First-principles data

Within r2SCAN+D3(BJ)+SOC, a neutral Al monovacancy in Al2AuZr in P4/mmm (32-atom simulation cell, with respect to the elemental phases) is found to have a formation enthalpy of 2.16 eV.
Within BEEF-vdW, a neutral H interstitial in Ni8Ge in I4/mmm (27-atom cell) (remark: doubtful: the average over energy may be far from the value at the Fermi level itself, and can even change the other way) is found to have a degree of spin polarisation around E_F of -34.28 %.
A neutral In vacancy (site 5 of 8) in In8PAs3Sb4 in Pm (32-atom cell, from the pure elements) was studied in DFT (LDA) (remark: doubtful: it includes the strain energy of another functional's geometry), where its formation enthalpy equals 2.80 eV.
A Mg dopant on a Zn site in Al2CaPtZn in I4mm (on 1 of 9 sublattice sites) was studied in hybrid DFT (HSE06), where its mean density of states in a window of roughly ±0.4 eV centred on E_F equals 0.421 states/eV per atom.
Within hybrid DFT (HSE06), the BGa2N3(1 0 0) surface in Imm2 (film thickness 7.4 Å) is found to have a theoretical E_g^dir of 3.130 eV.
A neutral Ti monovacancy in TiW2 in I4/mmm (simulation box of 27 atoms) was studied in DFT (r2SCAN), where its average outward displacement of the defect's nearest neighbors equals -0.084 Å and its greatest distance moved by any host atom equals 0.084 Å.
A neutral O interstitial in CuF6Y in R-3 (simulation box of 32 atoms) was studied in PBEsol+DMFT, where its maximum dynamically screened moment of a d shell in the paramagnetic state equals 1.798 μB and its largest instantaneous d-shell moment m_inst equals 1.845 μB.
Within r2SCAN+SOC, the BaCaLi2P2(11-20) surface in P-3m1 (film thickness 11.0 Å) is found to have an electron affinity (EA) of 2.06 eV.
Within SCAN+rVV10, an In dopant on a Zn site in Mg3Pt4Zn in C2/m (on 1 of 4 sublattice sites) (remark: doubtful) is found to have a mean density of states in a window of roughly ±0.4 eV centred on E_F of 0.235 states/eV per atom.
Within DFT-PBEsol, the LaSiZn(1 1 0) surface in I4_1md (film thickness 4.5 Å) is found to have a surface energy of 1.24 J/m2.
AgAuPdY in I-4m2 was studied in SevenNet-0 (machine-learned potential) (remark: doubtful: it relaxed to a cell whose proportions differ from the given one's by over 8%), where its incompressibility equals 88 GPa.
Ru2Ti3 in P4/mmm was studied in hybrid DFT (HSE06) (remark: doubtful: it includes the strain energy of another functional's geometry), where its E_f equals -0.79 eV/atom.
A neutral C interstitial in CuS3SeSn2 in R-3m (simulation box of 28 atoms) was studied in DFT-PBEsol, where its greatest distance moved by any host atom equals 1.507 Å.
In substituting for Ir in BaIrRhCu in R3m (1 in 8) was studied in DFT (r2SCAN) (remark: doubtful), where its M_tot per cell equals 5.974 μB.
Within r2SCAN+D3(BJ), an atomically thin sheet of NbS2 in R3m (2-layer stack) is found to have a mean density of states in a window of roughly ±0.2 eV centred on E_F of 0.615 states/eV per atom.
Within hybrid DFT (HSE06), a Cd dopant on a Zn site (site 4 of 4) in HgSeTe2Zn2 in Pm (doped with 6.25% cadmium) is found to have a lattice parameter along the a axis of 7.553 Å, a length of lattice vector b of 4.358 Å, a cell length c of 10.66 Å, a mean distance between the dopant and its 4 nearest neighbours of 2.793 Å and a lattice volume change on a per-atom basis of 0.794 %.
Within r2SCAN+D3(BJ)-ATM, an As dopant on a S site in KS2Sc in R-3m (on 1 of 14 sublattice sites) is found to have a M_tot per cell of 1 μB and a highest spin moment of any atom of 0.409 μB.
Within AM05, a Cu dopant on a Mg site in As6Mg4Rh7 in Im-3m (on 1 of 8 sublattice sites) is found to have a mean density of states in a window of roughly ±0.4 eV centred on E_F of 0.354 states/eV per atom.
Within hybrid DFT (HSE06), the Ca3Ga2O6(1 0 1) surface in I4/mmm (film thickness 11.1 Å) is found to have a surface energy of 0.75 J/m2.
Within DFT-PBEsol, the AlPo2Tl(1 0 1) surface in I4/mcm (film thickness 10.7 Å) is found to have a surface energy of 0.38 J/m2.
A neutral O monovacancy (next to 1 Co and 1 Ge) in CoGe2O7Sr2 in P-42_1m (48-atom simulation cell, with respect to the elemental phases) was studied in r2SCAN+rVV10 (remark: doubtful: it includes the strain energy of another functional's geometry), where its formation enthalpy equals 3.76 eV.
Au3Ag2In2 in C2/m was studied in DFT-PBEsol, where its mean density of states in a window of roughly ±0.2 eV centred on E_F equals 0.273 states/eV per atom.
Mg2NiO3 in P-3m1 was studied in hybrid DFT (HSE06), where its theoretical VBM–CBM gap equals 5.09 eV.
A neutral Mo monovacancy in MoSi4TaTi2 in Pmm2 (simulation box of 32 atoms) was studied in DFT (r2SCAN), where its average outward displacement of the defect's nearest neighbors equals -0.073 Å and its greatest distance moved by any host atom equals 0.176 Å.